Simulation summary

[r²SCAN] PdPt6Mo (space group P4/mmm, tetragonal), Cu-on-Pt substitution (next to 4 Pd and 8 Pt), 1 out of 24: length of lattice vector a = 3.925 Å, lattice parameter c = 7.833 Å, avg. dopant–NN distance (12 neighbors) = 2.778 Å, relative variation of the volume per atom = -0.550 %
[r²SCAN+rVV10] Zn4FeZr5 (space group P4/mmm, tetragonal): formation energy per atom = -0.3 eV per atom
[r²SCAN+D3(BJ)-ATM] Ga6V6Hf (space group Immm, orthorhombic), neutral Hf on the vanadium site (site 2 of 2), 26-site supercell, all Δμ = 0 relative to the elemental phases: formation energy = 0.9 eV
[HSE06] PdHf2Si2 (space group Immm, orthorhombic), (100) surface, film thickness 3.8 Å: near-Fermi-level density of states (DOS, window half-width ≈ 0.2 eV) = 0.761 states/eV per atom